formula, system, method, remark, transition-state energy (relative to the separated reactants) [eV], activation barrier (from the adsorbed state) [eV]
bare Ru(0001), "reaction [C5H7O2]* + Ru(cymene)(chd) → [C5H7O2]Ru(cymene)* + chd (Ru(cymene)(chd) = (1,3-cyclohexadiene)(p-cymene)ruthenium) at a full inhibitor layer of acetylacetone (enol) (bound by Hacac → C5H7O2* + ½ H2; 2.5 per nm²), less one molecule per cell,, 1.57 nm² cell", optB88-vdW//r²SCAN+rVV10, "not checked against measurements; from a constrained structure, not a true saddle; the true top may be higher", 0.27, 1.45